Task: estimate the PET-OMAD-S (machine-learned potential) result for Ca3Ti5SbO12 (space group P1) (far pair).
Answer: pairwise interaction energy ΔE_int (positive = repulsive) -0.535 eV